Computed values

Calculations on the reaction BBB* → B2* + B* on Al-terminated θ-CuAl2(001) with rev-vdW-DF2 (remark: the saddle has no imaginary mode on a rigid slab) yield a B–B distance at the transition state (breaking bond) of 2.65 Å, a net charge on the adsorbate at the saddle point (Bader partitioning) of -4.72 e and a ΔE<sub>ZPE</sub>‡ for the forward reaction of -0.04 eV.